DFT results

We ran SOGGA on an isolated sheet of monoclinic Re1 S5 Se1 W2 (space group Cm) (1 layer) (remark: doubtful) and found that its electron work function is 4.14 eV. We ran HSE12s on the (010) surface of CaMg2Cu2 (space group C2/m) (8.1 Å film) and found that its electron work function is 3.42 eV. We ran optB86b-vdW on a (1 1 0)-oriented surface of tetragonal Al3 Pt2 Rh1 (space group P4/mmm) (4.1 Å film) and found that its electron work function is 5.06 eV. We ran HSE06 hybrid DFT on a (101̄1)-oriented surface of rhombohedral N4 Sc3 Zr2 (space group R3̄m) (8.3 Å film) and found that its electron work function is 3.67 eV. We ran r2SCAN+D3(BJ)-ATM+SOC on a (1 0 1)-oriented surface of tetragonal Hf1 Nb5 Ta4 (space group P4/mmm) (12.9 Å film) and found that its electron work function is 3.73 eV. We ran DFT (PBEsol) on a (1 0 1)-oriented surface of D1a WNi₄ (9.0 Å film) and found that its electron work function is 4.85 eV. We ran SCAN+rVV10 on a (0 0 1)-oriented surface of orthorhombic B4 Mg1 (space group Pnma) (14.8 Å film) and found that its electron work function is 3.71 eV. When a (1 1 0)-oriented surface of tetragonal Ga1 Ru1 Sc1 Zr1 (space group P4mm) (11.5 Å film) is calculated with r2SCAN+SOC, the electron work function is 4.19 eV.